{"formula": "monoclinic La3Pt2Ge4", "sg": "C2/m", "xc": "MVS", "density of states within about 0.4 eV of the Fermi level [states/eV per atom]": 0.447}
{"formula": "cubic PtAg7", "sg": "Fm-3m", "case": "neutral nitrogen at an interstitial site (N_i), 32-atom cell", "xc": "r2SCAN+SOC", "density of states within about 0.4 eV of the Fermi level [states/eV per atom]": 0.270}
{"formula": "hexagonal calcium iridate (CaIrO3)", "sg": "P6322", "xc": "optB88-vdW", "density of states within about 0.4 eV of the Fermi level [states/eV per atom]": 0.470}
{"formula": "Hf2ScNb5C8", "sg": "P1", "case": "close pair", "xc": "r²SCAN", "density of states within about 0.4 eV of the Fermi level [states/eV per atom]": 0.281, "interaction energy of the pair (negative for attraction) [eV]": -0.087}
{"formula": "tetragonal In10Sn4Bi", "sg": "I4/m", "xc": "r2SCAN+SOC", "density of states within about 0.4 eV of the Fermi level [states/eV per atom]": 0.395}
{"formula": "cubic PdAgTl2Cl6", "sg": "Fm-3m", "xc": "HSE", "density of states within about 0.4 eV of the Fermi level [states/eV per atom]": 0.232}
{"formula": "monoclinic Ta5In", "sg": "C2/m", "case": "zirconium atom occupying a tantalum lattice site (Zr_Ta) (site 1 of 3), 1 in 20", "xc": "GGA-PBEsol", "density of states within about 0.4 eV of the Fermi level [states/eV per atom]": 0.890}
{"formula": "tetragonal NiIn4Ag", "sg": "P4/mmm", "xc": "LDA", "density of states within about 0.4 eV of the Fermi level [states/eV per atom]": 0.469}